First-principles data

Sr<sub>2</sub>Sc<sub>2</sub>O<sub>5</sub> (C2/m), p-type carriers
functional: r²SCAN+SOC
max. power factor/τ (T = 300 K): 15 ×10¹⁰ W/(m K² s)
max. power factor/τ (T = 600 K): 28 ×10¹⁰ W/(m K² s)
max. power factor/τ (T = 900 K): 34 ×10¹⁰ W/(m K² s)

trigonal K<sub>3</sub>ErV<sub>2</sub>O<sub>8</sub>, p-type carriers
functional: r²SCAN+SOC
max. power factor/τ (T = 300 K): 24 ×10¹⁰ W/(m K² s)
max. power factor/τ (T = 600 K): 30 ×10¹⁰ W/(m K² s)
max. power factor/τ (T = 900 K): 31 ×10¹⁰ W/(m K² s)

chalcopyrite silver indium selenide (I-42d), p-type carriers
functional: r²SCAN+SOC
remark: The undoped crystal's own electrons and holes change the coefficient by 10 μV/K or more up to 10¹⁸ per cm³ at 600 K and up to 10¹⁹ at 900 K, and the second set's often at heavier doping and lower temperature too. Those values, of which some even have their sign reversed, hang on the gap, and on giving electrons and holes the same relaxation time. r2SCAN usually makes a gap too narrow. HSE06 gives these bands a gap of 0.90 eV
max. power factor/τ (T = 300 K): 8.0 ×10¹⁰ W/(m K² s)
max. power factor/τ (T = 600 K): 27 ×10¹⁰ W/(m K² s)
max. power factor/τ (T = 900 K): 46 ×10¹⁰ W/(m K² s)

Ag<sub>6</sub>Mo<sub>2</sub>O<sub>7</sub>ClF<sub>3</sub> (P3m1), p-type carriers
functional: HSE06+SOC
max. power factor/τ (T = 300 K): 11 ×10¹⁰ W/(m K² s)
max. power factor/τ (T = 600 K): 19 ×10¹⁰ W/(m K² s)
max. power factor/τ (T = 900 K): 23 ×10¹⁰ W/(m K² s)

ordered Sr<sub>0.5</sub>Ca<sub>1.5</sub>Ge (Pmc2<sub>1</sub>), CB electrons
functional: HSE06+SOC
maximum PF/τ at 300 K with a Seebeck coefficient of at least 100 μV/K in magnitude: 3.0 ×10¹⁰ W/(m K² s)
maximum PF/τ at 600 K with a Seebeck coefficient of at least 100 μV/K in magnitude: 20 ×10¹⁰ W/(m K² s)

CaZnAs (C2/m), p-type carriers
functional: r²SCAN+SOC
remark: The undoped crystal's own electrons and holes change the coefficient by 10 μV/K or more up to 10¹⁸ per cm³ at 600 K and up to 10¹⁹ at 900 K, and the second set's often at heavier doping and lower temperature too. Those values hang on the gap, and on giving electrons and holes the same relaxation time. r2SCAN usually makes a gap too narrow. HSE06 gives these bands a gap of 0.77 eV
max. power factor/τ (T = 300 K): 6.7 ×10¹⁰ W/(m K² s)
max. power factor/τ (T = 600 K): 19 ×10¹⁰ W/(m K² s)
max. power factor/τ (T = 900 K): 33 ×10¹⁰ W/(m K² s)

F4InSc (C2/c), mobile electrons
functional: r²SCAN+SOC
max. power factor/τ (T = 300 K): 8.7 ×10¹⁰ W/(m K² s)
max. power factor/τ (T = 600 K): 21 ×10¹⁰ W/(m K² s)
max. power factor/τ (T = 900 K): 31 ×10¹⁰ W/(m K² s)

K3MoO3(PO4) (C2/m), electrons
functional: HSE06+SOC
remark: The electrons are so heavy that they may hop rather than move in bands, which the calculation assumes
max. power factor/τ (T = 300 K): 6.1 ×10¹⁰ W/(m K² s)
max. power factor/τ (T = 600 K): 6.7 ×10¹⁰ W/(m K² s)
max. power factor/τ (T = 900 K): 5.9 ×10¹⁰ W/(m K² s)

LiBaAs (P-6m2), holes
functional: r²SCAN+SOC
remark: The undoped crystal's own electrons and holes change the coefficient by 10 μV/K or more up to 10¹⁸ per cm³ at 900 K, and the second set's often at heavier doping and lower temperature too. Those values hang on the gap, and on giving electrons and holes the same relaxation time. r2SCAN usually makes a gap too narrow. HSE06 gives these bands a gap of 1.20 eV
maximum PF/τ at 300 K with a Seebeck coefficient of at least 100 μV/K in magnitude: 6.5 ×10¹⁰ W/(m K² s)

AgMgGaSe3 (Cm), electrons
functional: r²SCAN+SOC
remark: The undoped crystal's own electrons and holes change the coefficient by 10 μV/K or more up to 10¹⁸ per cm³ at 900 K, and the second set's often at heavier doping and lower temperature too. Those values hang on the gap, and on giving electrons and holes the same relaxation time. r2SCAN usually makes a gap too narrow. HSE06 gives these bands a gap of 1.30 eV
maximum PF/τ at 600 K with a Seebeck coefficient of at least 100 μV/K in magnitude: 4.4 ×10¹⁰ W/(m K² s)

YSb<sub>3</sub>S<sub>6</sub> (P2<sub>1</sub>/m), CB electrons
functional: HSE06+SOC
max. power factor/τ (T = 300 K): 5.5 ×10¹⁰ W/(m K² s)
max. power factor/τ (T = 600 K): 10 ×10¹⁰ W/(m K² s)
max. power factor/τ (T = 900 K): 14 ×10¹⁰ W/(m K² s)

ThNI (P4/nmm), electrons
functional: HSE06+SOC
maximum PF/τ at 300 K with a Seebeck coefficient of at least 100 μV/K in magnitude: 5.0 ×10¹⁰ W/(m K² s)
maximum PF/τ at 600 K with a Seebeck coefficient of at least 100 μV/K in magnitude: 25 ×10¹⁰ W/(m K² s)

PrBi<sub>2</sub>O<sub>4</sub>Br (P4/mmm), CB electrons
functional: HSE06 hybrid DFT
max. power factor/τ (T = 300 K): 2.4 ×10¹⁰ W/(m K² s)
max. power factor/τ (T = 600 K): 6.9 ×10¹⁰ W/(m K² s)
max. power factor/τ (T = 900 K): 13 ×10¹⁰ W/(m K² s)

InGaTe<sub>3</sub> (Cc), p-type carriers
functional: HSE06+SOC
maximum PF/τ at 300 K with a Seebeck coefficient of at least 100 μV/K in magnitude: 3.2 ×10¹⁰ W/(m K² s)
maximum PF/τ at 600 K with a Seebeck coefficient of at least 100 μV/K in magnitude: 14 ×10¹⁰ W/(m K² s)

CaAu<sub>2</sub>F<sub>12</sub> (P-4m2), p-type carriers
functional: r²SCAN+SOC
max. power factor/τ (T = 300 K): 9.8 ×10¹⁰ W/(m K² s)
max. power factor/τ (T = 600 K): 14 ×10¹⁰ W/(m K² s)
max. power factor/τ (T = 900 K): 13 ×10¹⁰ W/(m K² s)

BaYSe<sub>2</sub>F (P4/mmm), p-type carriers
functional: HSE06+SOC
maximum PF/τ at 300 K with a Seebeck coefficient of at least 100 μV/K in magnitude: 4.0 ×10¹⁰ W/(m K² s)
maximum PF/τ at 600 K with a Seebeck coefficient of at least 100 μV/K in magnitude: 26 ×10¹⁰ W/(m K² s)